Computed values

reaction 1/2 Al(CH3)3(g) + 1/2 [RhCl3]2(g) → Rh(s) + 1/2 AlCl3(g) + 3/2 CH3Cl(g) / rev-vdW-DF2 (remark: this method missed its lab check, putting depositions too far uphill) / electronic reaction energy -2.93 eV / reaction free energy with each gas at 1 bar (200 °C) -3.34 eV / reaction free energy with each gas at 1 bar (300 °C) -3.43 eV / reaction free energy with each gas at 1 bar (400 °C) -3.51 eV
reaction Mo((CH3)3CN)2(N(CH3)2)2(g) + 4 O2(g) → Mo(s) + 2 CH3C(CH2)CH3(g) + 4 CO2(g) + 7 H2(g) + 2 N2(g) / RPBE//rev-vdW-DF2 (remark: this method missed its lab check, putting depositions too far uphill) / electronic reaction energy -13.23 eV / reaction free energy with each gas at 1 bar (200 °C) -20.96 eV / reaction free energy with each gas at 1 bar (300 °C) -22.26 eV / reaction free energy with each gas at 1 bar (400 °C) -23.57 eV
reaction RuOF4(g) + 1/3 Al(CH3)3(g) → Ru(s) + 1/3 AlF3(g) + CF2O(g) + H2(g) + HF(g) / optB88-vdW//rev-vdW-DF2 (remark: this method missed its lab check, putting depositions too far uphill) / electronic reaction energy -3.65 eV / reaction free energy with each gas at 1 bar (200 °C) -4.95 eV / reaction free energy with each gas at 1 bar (300 °C) -5.18 eV / reaction free energy with each gas at 1 bar (400 °C) -5.41 eV